First-principles data

GW (G0W0 from PBE) run on Mg3ZnO4 in Pm-3m finished: calculated energy gap = 4.5 eV
PET-OMat-S (machine-learned potential) run on HfNb2N3 in I4/mmm finished: enthalpy of formation = -1.3 eV/atom
r²SCAN run on TiMoC in P3m1 finished: lowest zone-centre optic mode frequency (negative when imaginary) = 173.6 cm^-1
LDA run on Ge2O in P-3m1 finished: mean density of states in a window of roughly ±0.2 eV centred on E_F = 0.354 states/eV per atom, mean Fermi velocity ⟨v_F⟩ = 9.809 10⁵ m/s